According to DFT-r2SCAN, an O atom (bonded to 1 In, 1 Ga and 2 Zn; 2.94 Å from the defect) at an O vacancy (charge 0; the missing O was bonded to 1 In and 3 Zn; nearest metals Zn at 1.6 Å, Zn at 1.8 Å, In at 1.9 Å, Zn at 2.5 Å and Ga at 3.3 Å) in amorphous InGaZnO4 (remark: not checked against measurements; a learned potential made the glass; with the core hole its sign may differ) has an initial-state contribution to the O 1s binding energy shift from the average over O atoms in the defect-free film of 0.26 eV and a defect-induced initial-state shift in the O 1s binding energy of the same atom of -0.24 eV.